Calculated properties

compound; case; method; remark; initial-state O 1s binding-energy shift (relative to its element's mean in the defect-free film) [eV]; initial-state O 1s binding-energy shift (relative to the same atom without the defect) [eV]
amorphous InGaZnO4 of low density (5.53 g/cm³); "O atom (bonded to 1 In, 1 Ga and 1 Zn; to 1 In, 1 Ga and 2 Zn without the defect; 2.55 Å from the defect) at an O vacancy (charge 0; the missing O was bonded to 2 In and 1 Ga; nearest metals In at 1.5 Å, In at 2.0 Å, Ga at 2.9 Å, Ga at 3.2 Å and In at 3.2 Å)"; r2SCAN; "not checked against measurements; a learned potential made the glass; with the core hole its sign may differ"; 0.18; -0.01